- In(NMe2)3 adsorbed on hydroxylated wurtzite ZnO(0001), with 5.6 bridging OH per nm², coverage 0.92 per nm², intact: r2SCAN+rVV10 (remark: the slab has an unscreened polarization field; a bond of the surface opens) shortest bond from adsorbate N to surface Zn 2.06 Å, shortest bond from adsorbate In to surface O 2.06 Å, largest change in In-N bond length on adsorption 0.134 Å, largest change in C-N bond length on adsorption 0.026 Å, largest change in C-H bond length on adsorption -0.010 Å
- polar dissociation of an isolated HNC molecule to CN⁻ and H⁺ by electron impact, parent molecule: hydrogen isocyanide: B2GP-PLYP-D3(BJ)//ωB97X-D3(BJ) (remark: not checked against measurements) thermochemical threshold energy at 0 K 14.43 eV
- Si, complex of zinc at a substitutional site and the carbon interstitial, charge -1, spin 1/2, about C2v symmetry, nucleus: Si with 4 Si at 2.36 to 2.37 Å, 4.99 Å from the atom with the most spin, mean of 4 alike: DD-PBE0 on HSE06 geometries (remark: a lower, rearranged state exists; the isotropic part lacks core polarization) isotropic ²⁹Si hyperfine coupling a -10.2 MHz, axial ²⁹Si hyperfine coupling b (A∥ = a + 2b) -0.24 MHz
- AlMe3 adsorbed on Mo(110), with half a layer of O in threefold hollows (2×1), coverage 0.89 per nm², intact: r2SCAN+rVV10 (remark: not checked against measurements; at best metastable, as a reacted form is lower in r2SCAN+rVV10) adsorption energy (against half a free Al2Me6 molecule) -0.95 eV
- atomic I adlayer on Hf/N-terminated HfN(100), 1.03 nm² cell: RPBE//rev-vdW-DF2 (remark: not checked against measurements; the program warned about an electronic state) mean formation energy per adsorbate (1.0 per nm², against I2(g)) -2.36 eV, mean formation energy per adsorbate (1.9 per nm², against I2(g)) -2.18 eV, mean formation energy per adsorbate (2.9 per nm², against I2(g)) -2.07 eV, mean formation energy per adsorbate (3.9 per nm², against I2(g)) -2.00 eV, mean formation energy per adsorbate (4.9 per nm², against I2(g)) -1.99 eV, mean formation energy per adsorbate (5.8 per nm², against I2(g)) -1.75 eV
- SiF2CH3* → CH3* + SiF2* on the Si-terminated (10-11) surface of hexagonal MoSi2: optB88-vdW//rev-vdW-DF2 (remark: not checked against measurements) reaction energy (each species adsorbed separately) -0.32 eV
- an isolated pair of neutral Co and In atoms, lowest electronic state found, spin-unrestricted: scalar-relativistic r2SCAN net number of unpaired spins (1.6 Å apart) 2, net number of unpaired spins (2 Å apart) 2, net number of unpaired spins (2.2 Å apart) 2
- Si (Fd-3m) with Bi on 3.12% of the Si sites (1.5×10²¹ cm⁻³), periodic array of neutral dopants, at the undoped r2SCAN lattice, no spin-orbit coupling: HSE06 on r2SCAN geometries (remark: not checked against measurements) number of free electrons per dopant 1, theoretical band gap of the undoped host 1.142 eV
- oxygen-containing Σ = 7 (321)[-111] symmetrical tilt boundary in face-centred cubic Rh, 1.23 solute atoms per nm²: r2SCAN (remark: this method missed its lab check) segregation energy from its most stable site in bulk Rh (negative if bound) (most stable site) -1.00 eV
- the gas-phase dissociation Si(O)MeCl⁺ → SiMeCl⁺ + O: ωB97M-V//ωB97X-D3(BJ) (remark: not checked against measurements) dissociation energy at 0 K 4.57 eV
- amorphous In-Ga-Zn oxide (In:Ga:Zn = 2:2:1), In atom (neighbours O at 2.11, 2.13, 2.21, 2.22, 2.39 and 2.40 Å; nearest metal Ga at 3.10 Å), defect-free, quenched sample 3: HSE06 ΔSCF on r2SCAN geometries (remark: not checked against measurements; a learned potential made the glass) core-level In 3d binding-energy shift (relative to its element's mean in the defect-free film) 0.25 eV
- 4H-SiC (space group P63mc), As migration by the interstitial mechanism, path: the lowest for long-range travel within one plane, charge +3: PBEsol (remark: not checked against measurements) migration barrier 1.51 eV, migration volume (positive if pressure raises the barrier) -10.1 Å³, slope of the migration barrier with tensile biaxial strain in the (001) plane 235 meV/%, slope of the migration barrier with tensile strain under uniaxial stress along [100] (minimum over orientations) 33 meV/%, slope of the migration barrier with tensile strain under uniaxial stress along [100] (maximum over orientations) 164 meV/%
- oxygen vacancy in amorphous In–Ga–Zn–O (In:Ga:Zn = 3:1:1), mean over sites: DD-PBE0 + transition-state theory with r2SCAN prefactors (remark: a learned potential made the glass; not checked against measurements; only 15 of 32 sites gave a value; in r2SCAN it would probably ionise first at most sites; a larger cell would probably lower r2SCAN's barrier at most sites) log10 of the lowest-barrier hop's rate per second (charge 0, the vacancy moves, at 100 °C) -9.9, log10 of the lowest-barrier hop's rate per second (charge 0, the vacancy moves, at 250 °C) -3.1, log10 of the lowest-barrier hop's rate per second (charge 0, the vacancy moves, at 400 °C) 0.6
- Re at the Σ7 (21-30)[0001] symmetric tilt grain boundary in hcp Ru, substituting for Ru 2.1 Å from the boundary plane, one solute atom per 0.61 nm²: r2SCAN (remark: this method missed its lab check) segregation energy from a substitutional site in bulk Ru (negative if bound) -0.08 eV
- gaseous Fe(CO)3(OH2)⁺, quartet, cation of: aquatricarbonyliron: ωB97M-V//ωB97X-D3(BJ) (remark: a ground state's spin is unsure) electronic energy of the doublet relative to the quartet 0.27 eV
- CH3F adsorbed on Al/Rh-terminated RhAl(110): rev-vdW-DF2 shortest bond from adsorbate F to surface Al 2.30 Å, longest C-H bond length within the adsorbate 1.10 Å, C-F bond length within the adsorbate 1.43 Å